compound & symmetry & theory & result & experiment \\
\hline
KBaNb2O6 & P4/mmm, #123 & PBE & magnetic moment 0.00 μB per atom & - \\
Rb2Hg3Te4 & P42/mcm & HSE06 & calculated band gap 0.91 eV & - \\
α-NaOH & Cmcm & r2SCAN+rVV10 & density 2.17 g/cm³; energy above competing phases 12 meV/atom; cohesive energy 3.56 eV/atom & density 2.03 g/cm³, cohesive energy 999.75 kJ/mol (298 K) \\
RbLi3BeO3 & Cmmm, #65 & r2SCAN & volume 10.5 Å³ per atom & - \\
Sc2Mn3Be & Pmma & r2SCAN & density 4.59 g/cm³; energy above competing phases -4 meV/atom; cohesive energy 3.74 eV/atom; states at Fermi level 0.53 per eV per atom & - \\
ZrI2 & R3m, #160 & r2SCAN+rVV10 & density 6.18 g/cm³; energy above competing phases 24 meV/atom; cohesive energy 3.99 eV/atom & - \\
CrFeCoGe & I-4m2, #119 & r2SCAN & density 8.43 g/cm³; energy above competing phases 166 meV/atom; cohesive energy 4.14 eV/atom; states at Fermi level 0.39 per eV per atom & - \\
LaPtBr & P2_1/c, #14 & PBE & formation energy -1.44 eV per atom & - \\